At the rev-vdW-DF2 level, adsorbed ZnCl₂ on Ir(111) (remark: this method missed its lab check on binding energies) shows a harmonic-oscillator adsorption free energy at 10 Pa, 200 °C of -0.58 eV, a harmonic-oscillator adsorption free energy at 10 Pa, 300 °C of -0.34 eV and a harmonic-oscillator adsorption free energy at 10 Pa, 400 °C of -0.11 eV. According to r2SCAN+rVV10, polar orthorhombic HfO₂ (space group Pca2_1) with 12.5% of the cations replaced by Al and 6.25% of the anions replaced by F (fully relaxed, single Hf₂₈Al₄O₆₀F₄ SQS) (remark: not checked against measurements; a more distorted form of the stress-free polar phase is lower) has a cell length a of 5.250 Å, a unit-cell parameter b of 4.968 Å and a lattice parameter c of 5.034 Å. At the r2SCAN+rVV10 level, Ce-substituted Pca2₁ Hf₀.₅Zr₀.₅O₂, 25% of cation sites (no applied stress, one quasirandom Hf₁₂Zr₁₂Ce₈O₆₄ supercell, single-domain homogeneous reversal, Pbcm-mediated, O crossing from one side of the cation planes to the other) shows a transition-state cell volume normalized per cation site of 34.69 Å³ and a computed band gap (at the transition state) of 2.1 eV. At the one-shot HSE06 on r2SCAN+rVV10 orbitals and geometries level, an unsupported 8-cation-layer (101) slab cleaved from ferroelectric o-ZrO₂ (Pca21) (polar axis [001], adsorbates: F⁻ (positive face) and H⁺ (negative face), 1 each per 37 Å²) (remark: not checked against measurements; sensitive to the arrangement of H; the k-mesh can miss a band edge) shows an ionization energy at the positive polar face of 7.55 eV, an ionization potential of the negatively polarized surface of 6.89 eV, an electron affinity (EA) on the face with positive polarisation charge of 2.25 eV, an electron affinity of the negative polar surface of 1.59 eV and a computed band gap (counting any surface states) of 5.3 eV. According to r²SCAN, an In atom (with a share of the trapped electrons; neighbours O at 2.17, 2.25, 2.26, 2.28 and 2.42 Å; nearest metal In at 3.11 Å; 3.41 Å from the defect) at interstitial H (charge -1; as a hydroxyl; nearest metals In at 2.5 Å, In at 2.5 Å, In at 2.8 Å, In at 3.0 Å and In at 3.1 Å) in amorphous In-Ga oxide (In:Ga = 3:1) (remark: such values missed their lab check, which had only other elements; a learned potential made the glass; it may ionize in a larger cell; metals trap two of the electrons, and in HSE06 such forms are almost never as stable as charge +1; includes a lasting rearrangement of the glass) has a QCC C_Q for In-115 of -167 MHz and an EFG asymmetry parameter η of 0.78. At the r2SCAN with HSE06 band edges level, interstitial Na in beta-MoSi2 [P6222] (remark: the carriers may be the host's own; a lower state may be missing; a further charge may be stable; this method missed its lab check) shows a maximum stable charge state, q_max of 1 e and a q_min (lowest stable charge state) of 0.00 e. According to RPBE at r2SCAN's lattice, the point defect Si_Ga in monoclinic indium gallium zinc oxide (InGaZnO₄) [P2/m, no. 10] (Ga and Zn ordered in rows, charge +1, Cs symmetry, local vibrational mode: the highest of 4, mainly a stretch of O-Si) (remark: its lab check passed, but had no case like this) has a harmonic frequency of 882 cm-1. At the harmonic transition-state theory on r2SCAN+rVV10//rev-vdW-DF2 level, the CH₃CO* + O* → CH₂CO* + OH* step on the (0001) surface of Co (remark: the same calculation in rev-vdW-DF2 missed its lab check on barriers) shows a log10 of the forward rate constant in site⁻¹ s⁻¹ at 200 °C and unit coverages of 3.4, a log10 of the forward rate constant in site⁻¹ s⁻¹ at 300 °C and unit coverages of 5.0, a log10 of the forward rate constant in site⁻¹ s⁻¹ at 400 °C and unit coverages of 6.2 and a lg(k_rev/s⁻¹) at 300 °C, site-normalised, unit coverages of 7.6. At the r2SCAN molecular dynamics level, one impact of a neutral 25 eV Ar atom on fluorinated monoclinic HfO2(-111), with 18.3 F per nm² (incident along the normal, aimed at a point 0.1 Å from the middle of the widest gap between the top atoms, on a line that passes 1.73 Å from F 1.0 Å above the top and 1.85 Å from F 0.3 Å above the top, slab at 0 K, depths below the host's highest atom, negative above it) (remark: one trajectory, not a mean) shows a nearest-neighbor distance dNN of the projectile at 1.2 fs of 3.41 Å, a nearest-neighbor distance dNN of the projectile at 7.1 fs of 2.87 Å, a nearest-neighbor distance dNN of the projectile at 13 fs of 2.40 Å, a nearest-neighbor distance dNN of the projectile at 19.1 fs of 2.06 Å, a nearest-neighbor distance dNN of the projectile at 25.6 fs of 1.85 Å and a nearest-neighbor distance dNN of the projectile at 30.4 fs of 1.64 Å. At the r2SCAN + SOC level, hexagonal calcium digermanide (CaGe₂) [P6₃mc, no. 186] (crystal structure from r2SCAN) shows a ρλ along the a axis at constant λ of 102 ×10⁻¹⁶ Ω m², a product of bulk resistivity and electron mean free path for current along c, with constant mean free path of 140 ×10⁻¹⁶ Ω m² and a product of bulk resistivity and electron mean free path ρ0λ (constant λ, conductivity averaged over directions) of 112 ×10⁻¹⁶ Ω m². At the B3LYP-D4/C-PCM with no outer waters level, the monocation [Ni(C₂HO₄)(H₂O)₅]⁺ in water solution (octahedral, triplet, ligand bound by 1 carboxyl O, protonated at carboxyl O; ligand, in any protonation state: oxalate) shows an O–H bond length for the most positively charged H of 0.971 Å, a zero point energy EZP of 425.0 kJ mol⁻¹ and a CN of Ni of 6. According to B2GP-PLYP-D3(BJ)//ωB97X-D3(BJ), the gas-phase dissociative ionization e⁻ + ScCp2 → ScCp⁺ + Cp + 2 e⁻ (remark: not checked against measurements) has a thermochemical onset at 0 K of 10.11 eV. According to rev-vdW-DF2, a layer of atomic H on the Si-terminated CoSi2(111) surface (10.1 H atoms/nm²) (remark: this method missed its lab check on pure metals; the thin clean slab is slightly more stable with its upper planes slid) has a mean adsorption energy per H atom (H taken from gaseous ½ H2, negative if exothermic) of -0.26 eV. According to r²SCAN, K on C's site in 3C-SiC [F-43m] (remark: the spin is unsure) has an unpaired-spin count for q = +4 of 1, an unpaired-spin count for q = +3 of 0.0, an unpaired-spin count for q = +2 of 1, an unpaired-spin count for q = 0 of 1, a K site-projected magnetic moment inside the PAW augmentation sphere, defect charge +4 of 0.03 Bohr magnetons and a K site-projected magnetic moment inside the PAW augmentation sphere, defect charge +2 of 0.02 Bohr magnetons. At the r2SCAN+rVV10 level, one HF molecule on free-standing monolayer h-BN with a triangular nine-atom hole (six B and three N) whose 9 rim atoms each carry one H (in its well within the opening) shows a vertical distance from the center of mass (COM) to the sheet's midplane of 0.56 Å, a lateral dist. from CoM to defect center of 0.96 Å, an angle between the line from the molecule's F to its H and the normal that points away from the sheet of 118 degrees, a Bader net charge Q_mol on the molecule of -0.08 e, a distance between the closest pair of molecule H and sheet N atoms of 1.70 Å and a F-H bond length in the molecule of 0.972 Å. According to PBE0-D3(BJ)//ωB97X-D3(BJ), the MoCl₃Br⁻ + Cl dissociation channel of electron attachment to an isolated MoCl₄Br molecule (remark: not checked against measurements) has a thermochemical onset at 0 K of -0.85 eV. According to optB88-vdW//rev-vdW-DF2, SiH₂F₂(a) → SiH₂F(a) + F(a) on the Mo(110) facet (remark: the same calculation in rev-vdW-DF2 missed its lab check; it probably has a faster way to split) has a transition-state energy relative to the adsorbed reactant of 0.51 eV and a transition-state energy relative to the gas-phase reactant of -1.46 eV. At the r²SCAN level, IrAl (CsCl prototype), Σ3 (112)[11̄0] symmetric tilt grain boundary, Co on Ir site (solute at the most compressed Ir site of the GB, 1 atom per 0.88 nm²) (remark: not checked against measurements) shows an energy change on moving the solute from a substitutional site in bulk IrAl to the segregation site of 0.17 eV. At the r2SCAN+rVV10 level, IF₅-adsorbed α-cristobalite SiO₂ (101) surface, 4.9 single silanol groups/nm² (adsorbed without dissociation, 0.61/nm²) (remark: this method missed its lab check) shows an adsorption energy (negative if bound) of -0.72 eV. According to r2SCAN on r2SCAN+rVV10 geometries, reacted HNMe2 (turned into C2H8N (with H from the slab, with no bond to the surface)) on TiN(111) slab capped by a complete O plane in place of the next N plane, with one O–H bond per three capping O atoms (coverage 1.08 × 10¹⁴ cm⁻²) (remark: an idealized termination; other products may be lower) has a post-adsorption work function φ of 2.12 eV. According to binary-encounter-Bethe (BEB) theory on Hartree-Fock orbitals with an ωB97M-V threshold, gaseous AlH(nBu) (name: butylhydridoaluminium) (remark: not checked against measurements) has a total ionisation cross section σ_ion for 50 eV electrons of 14.2 Å², a total ionisation cross section σ_ion for 70 eV electrons of 14.7 Å², a total ionisation cross section σ_ion for 100 eV electrons of 13.9 Å², a total ionisation cross section σ_ion for 200 eV electrons of 10.7 Å², a total ionisation cross section σ_ion for 500 eV electrons of 6.10 Å² and a total ionisation cross section σ_ion for 1000 eV electrons of 3.66 Å². At the HSE06 level, near-interface oxygen vacancy in a-ZrO₂/a-SiO₂ (a-ZrO₂ side, 2.7 Å from interface 1, site with 3 Zr nearest neighbors) (remark: one site in one model; the glass itself may hold the carrier; includes a wider rearrangement of the stack; not converged with the cell's size; this method missed its lab check) shows a vertical charge transition level above the VBM of amorphous ZrO₂ (charge 0 → +1) of 3.67 eV, a relaxation energy after the vertical transition from charge 0 to +1 of 0.99 eV and a mass-weighted atomic displacement on charge capture or emission, ΔQ (+1/0) of 3.5 amu^½ Å. According to harmonic transition-state theory on r2SCAN+rVV10//rev-vdW-DF2, the reaction HI* + O* → OH* + I* on Cu(111) (remark: the same calculation in rev-vdW-DF2 missed its lab check on barriers; probably too high; no saddle, as the path falls straight to the products) has a lg(k_rev/s⁻¹) at 300 °C, site-normalised, unit coverages of -6.4. According to PBEsol, off-center H on Al's site in tetragonal titanium trialuminide (Al₃Ti) [I4/mmm, no. 139] (Al 2b site, D0_22 structure) (remark: not checked against measurements) has a formation energy above that of the most favorable H site, at the Al-rich extreme where the formation energy of a native defect falls to zero of 2.17 eV, a formation energy above that of the most favorable H site, at the Ti-rich extreme where the formation energy of a native defect falls to zero of 1.55 eV and a formation energy relative to the most stable H site, at the midpoint of the chemical potential range of 1.86 eV.